- Ag2MgGeS4 (space group I-4): PET-MAD-S 1.6 (machine-learned potential) (remark: without LO-TO splitting) highest phonon wavenumber at q = 0 (without LO–TO splitting) 362 cm⁻¹
- AlAgSiS4 (space group I-4): DFT (LDA) (remark: without LO-TO splitting) highest phonon wavenumber at q = 0 (without LO–TO splitting) 526 cm⁻¹